First-principles data

a free-standing (010) film of 6 cation layers cut from polar orthorhombic (Pca21) ZrO2 (polar axis c, with 2 × (O replaced by NH) on each face per 27 Å² cell) was studied in r²SCAN+rVV10 (remark: not checked against measurements), where its mean bond length of N bound to 4 cations (inside the film) equals 2.11 Å and its mean Bader charge of N bound to 4 cations (inside the film) equals -1.64 e.
Within CCSD(T)//ωB97X-D3(BJ), the gas-phase electron-impact dissociative ionization e + InFBr → InF⁺ + Br + 2e (remark: not checked against measurements) is found to have a 0 K thermochemical threshold energy of 11.24 eV.
gaseous MoCl3Br⁻ (quartet, anion of: bromotrichloromolybdenum) was studied in ωB97X-D3(BJ), where its shortest center-to-ligand Mo-Cl distance equals 2.298 Å, its largest Mo–Cl separation between centre and ligand equals 2.365 Å, its Mo-Br internuclear distance equals 2.516 Å, its smallest Br–Mo–Cl bond angle equals 100 °, its θ<sub>max</sub>(Br–Mo–Cl) equals 143 ° and its smallest Cl–Mo–Cl bond angle equals 100 °.
the homogeneous gas reaction SiHCl<sub>3</sub> + CH<sub>3</sub> → SiHCl<sub>2</sub> + CH<sub>3</sub>Cl (abstraction route) was studied in PW6B95-D3(BJ)//ωB97X-D3(BJ), where its 298 K reaction enthalpy equals 101.8 kJ mol⁻¹.
Within ωB97M-V//ωB97X-D3(BJ), gaseous Nb(NtBu)Cl2⁻ (triplet, anion of: (tert-butylimido)dichloroniobium) (remark: the singlet is spin-contaminated, so the true gap may differ much; a ground state's spin is unsure) is found to have a singlet–triplet splitting ΔE<sub>ST</sub> (singlet minus triplet, no ZPE) of 0.09 eV.
Within DFT-r2SCAN, a Ga atom (neighbours O at 1.83, 1.85, 1.86 and 1.88 Å; nearest metal Zn at 2.83 Å; 2.54 Å from the defect) at interstitial H (charge 0; as H on metal; nearest metals Zn at 1.8 Å, Ga at 2.5 Å, Ga at 2.6 Å, Ga at 2.8 Å and Zn at 2.9 Å) in a-InGaZnO<sub>4</sub> (remark: a learned potential made the glass; the structure isn't a minimum in HSE06; this method's Ga and In couplings were 30 to 70% too small in two measured radicals; the isotropic part lacks core polarization; this form is never the stable one in HSE06) is found to have an A<sub>iso</sub>(⁶⁹Ga) of -34.4 MHz, a principal hyperfine parameter A<sub>ii</sub>(⁶⁹Ga), smallest by absolute value of -33.7 MHz, a principal ⁶⁹Ga HFCC (middle in magnitude) of -34.1 MHz and a ⁶⁹Ga hyperfine tensor eigenvalue of greatest magnitude of -35.5 MHz.
Bis(ethylcyclopentadienyl)ruthenium adsorbed on a full inhibitor layer of acetylacetone (enol) (bound by Hacac + OH* → C5H7O2* + H2O; 2.0 per nm²) on amorphous TiO2 with 4.1 OH per nm² (1.46 nm² cell) was studied in transition-state theory on rev-vdW-DF2//r²SCAN+rVV10 (remark: not checked against measurements; one patch of a glass that a learned potential made; with estimated vibrations), where its Arrhenius desorption activation energy of the intact molecule at 250 °C equals 0.85 eV, its log10[k<sub>des</sub>,mol (s⁻¹)] at 150 °C equals 8.1, its log10[k<sub>des</sub>,mol (s⁻¹)] at 250 °C equals 10.1 and its log10[k<sub>des</sub>,mol (s⁻¹)] at 350 °C equals 11.4.
Within r²SCAN+rVV10//rev-vdW-DF2, BHF<sub>2</sub>* → BF<sub>2</sub>* + H* on Mo(110) (remark: the same calculation in rev-vdW-DF2 missed its lab check) is found to have an activation energy from the adsorbed reactant of 0.22 eV and an E<sub>TS</sub> − E(gas-phase reactant) of -1.20 eV.
The reaction [C3H7O]* + MoO2Cl2 → Cl* + [C3H7O]MoO2Cl at a full inhibitor layer of isopropanol (bound by iPrOH + OH* → C3H7O* + H2O; 3.6 per nm²), less one molecule per cell, on amorphous Al<sub>2</sub>O<sub>3</sub> with 7.2×10¹⁴ OH/cm² (1.11 nm² cell) was studied in rev-vdW-DF2//r²SCAN+rVV10 (remark: not checked against measurements; an unconfirmed saddle; one patch of a glass that a learned potential made; the slab has a lower form), where its transition-state energy referenced to the reactants at infinite separation equals -0.26 eV and its E<sub>TS</sub> − E<sub>IS</sub>, with the adsorbed state as initial state (IS) equals 0.76 eV.
a Ge dangling bond (backed by three Ge) with added H near the interface of nitrided GeO2 on Ge(001) (0.9 Å into the Ge from interface 1) was studied in DFT-r2SCAN (remark: one site in one model; shallow levels aren't counted; a lower structure may be missing), where its thermodynamically stable charge state across the entire band gap of Ge equals 0.00 e.
Within PBE0-D3(BJ)//ωB97X-D3(BJ), the gas-phase dissociative ionization e⁻ + GaMe(iBu) → Ga(iBu)⁺ + CH3 + 2 e⁻ (remark: not checked against measurements) is found to have a 0 K thermochemical threshold energy of 8.58 eV.
Within DFT-PBEsol, TiSi<sub>2</sub> (space group Fddd) (C54 structure, axes b < a < c, in biaxial tension in (010), equal strains in the plane, free along its normal) (remark: not checked against measurements; in r2SCAN an instability sets in before the peak) is found to have a first-peak true stress of the perfect crystal in biaxial tension of 23.6 GPa and a biaxial ε<sub>eng</sub> at σ<sub>peak</sub> of 16 %.
Substitutional Mg on the Hf site in monoclinic HfO<sub>2</sub> (charge 0) was studied in DFT-r2SCAN, where its Bader atomic charge at a single Hf site (distance to defect centre: 3.2 Å) equals 2.65 e, its 2-atom average of the Hf net atomic charge (Bader) at 3.4 Å from the defect center equals 2.64 e, its 2-atom average of the Hf net atomic charge (Bader) at 3.5 Å from the defect center equals 2.66 e, its Bader atomic charge at a single O site (distance to defect centre: 3.5 Å) equals -1.29 e, its Bader atomic charge at a single Hf site (distance to defect centre: 3.6 Å) equals 2.65 e and its Bader atomic charge at a single O site (distance to defect centre: 3.6 Å) equals -1.30 e.
The reaction Si-O + H2 → Si-H + H-O of one molecule with one Si-O bond in borophosphosilicate glass with three B and two P to 14 Si (modelled as Si28B6P4O75) (lowest found in a search over such bonds) was studied in r²SCAN+rVV10 (remark: this method missed its lab check on reaction energies; the glass is a bond-switching model; includes a lasting rearrangement of the glass), where its energy of the product minus that of the free molecule plus the empty glass equals 0.49 eV.
Within r²SCAN+rVV10//rev-vdW-DF2, the reaction SiH2I2* → SiHI2* + H* on Cu(111) (remark: the same calculation in rev-vdW-DF2 missed its lab check; the barrier may be far too high, as the path may not begin at the reactant's lowest pose; it probably has a faster way to split; only an estimate, as no saddle converged; a reactant or product has no intact minimum) is found to have an E<sub>TS</sub> − E(gas-phase reactant) of -2.13 eV.
aluminum atom in place of scandium at the Σ5 [001](310) symmetric tilt grain boundary in L12 Al<sub>3</sub>Sc (substituting for Sc 2.2 Å from the boundary plane, one antisite atom per 1.06 nm²) was studied in DFT-r2SCAN (remark: not checked against measurements), where its E<sub>seg</sub> vs. substitutional solute in bulk Al<sub>3</sub>Sc (E<sub>seg</sub> < 0: segregation favored) equals -0.56 eV.
gaseous CF3OCF3 (name: bis(trifluoromethyl) ether) was studied in PBE0-D3(BJ)//ωB97X-D3(BJ) (remark: not checked against measurements), where its AEA (anion consists of loosely bound fragments) equals 0.27 eV and its vertical detachment energy of the anion (weakly bound fragments) equals 4.83 eV.
The initial uptake of (diisopropylamino)silane after the inhibitor (dimethylamino)trimethylsilane (100 Pa; a layer with a one-molecule gap in each cell wherever it stays) on bare Mo(110) versus amorphous Si3N4 with 4.3 NH2 and 4.3 NH per nm² (precursor at 10 Pa) was studied in transition-state theory on r²SCAN+rVV10 (no better than guessing on published processes) (remark: this method missed its lab check on sticking probabilities; first steps on ideal surfaces, not a film's selectivity; one patch of a glass that a learned potential made; the slab has a lower form; this approach missed its lab check on selectivity; uptake on Mo(110) may be too high; uptake on Si3N4 may be too low), where its base-10 logarithm of the uptake rate on Mo(110) relative to Si<sub>3</sub>N<sub>4</sub> at 150 °C equals 12.6, its base-10 logarithm of the uptake rate on Mo(110) relative to Si<sub>3</sub>N<sub>4</sub> at 250 °C equals 11.4 and its base-10 logarithm of the uptake rate on Mo(110) relative to Si<sub>3</sub>N<sub>4</sub> at 350 °C equals 10.6.
Within DFT-PBEsol, rutile-phase TiO<sub>2</sub> containing 2 Y in place of Ti and 1 vacant O site per 8 formula units (lowest arrangement found, (110) film clamped to the lattice of IrO2, space group Cm, the ideal rutile cell's axes a ≤ b) (remark: not checked against measurements; the rutile cell is partly reconstructed; for one orientation of the dopants) is found to have a lattice constant a of 4.548 Å, a lattice parameter b of 4.825 Å, a unit-cell dimension c of 3.161 Å, a formula-unit volume of 34.07 Å3 and a greatest deviation of any interaxial angle from 90° of 10.8 °.
Within PBE0-D3(BJ)/SMD//B3LYP-D4 with no outer waters, the aqueous half-reaction [SnF2(OH)2(H2O)2] + 2 H⁺ + 2 e⁻ ⇌ [SnF2(H2O)] + 3 H2O (remark: the same calculation in ωB97M-V/SMD missed its lab check; the method's mean absolute error on like measurements is 0.38 V) is found to have a standard reduction potential on the SHE scale of 0.46 V.
Within ωB97X-D3(BJ), gaseous SnMe(OMe)3⁺ (doublet, cation of: trimethoxo(methyl)tin) is found to have a zero-point energy of 4.333 eV.
a film of tantalum-terminated, (111)-oriented rock-salt TaN, 7 atomic planes thick, between two (110) faces of C11b-phase MoSi<sub>2</sub> (listed from the bottom up, matched at 3:7:3 surface cells, strained by up to 3.3%, each crystal's close-packed rows turned from the last one's by 19° then 19°) was studied in DFT-PBEsol (remark: the same calculation in r2SCAN missed its lab check; an idealized interface; a lower structure may exist), where its W<sub>ad</sub> (TaN/upper MoSi<sub>2</sub>) equals 4.97 J m⁻².
Within HSE06 + Boltzmann transport with a constant mean free path, In<sub>4</sub>NiSr (space group Cmcm) (r2SCAN structure, axes a < c < b) (remark: the same calculation in r2SCAN missed its lab check) is found to have an effective carrier density derived from the magnitude of the averaged Hall coefficient at 295 K of 10.6 ×10²² cm⁻³ and a carrier Hall mobility normalised to a mean free path of 1 nm at 295 K of 0.357 cm²/Vs.
polar o-Hf<sub>0.5</sub>Zr<sub>0.5</sub>O<sub>2</sub> with 6.25% of the cations replaced by Ti (clamped to the polar phase's (001) plane at 0% biaxial strain, in its own lowest orientation, one quasi-random Hf15Zr15Ti2O64 cell) was studied in DFT-PBEsol (remark: not checked against measurements), where its energy relative to the polar orthorhombic Pca2_1 film equals 0.0 meV per formula unit.